Calculated properties

formula, space group, method, result
Ta4AsSe, P4mm, DFT (r2SCAN), net spin moment 0.00 μ_B/atom
"H in Pd (8 ppm vacancies, 125°C)", -, DFT (PBE), migration barrier 0.251 eV; trap-site binding energy 0.150 eV